First-principles data

| Compound | Space group | Functional | a [Å] | c-axis length [Å] |
|---|---|---|---|---|
| Fe5Ni4 | I4/mmm | r2SCAN | 7.494 | 3.628 |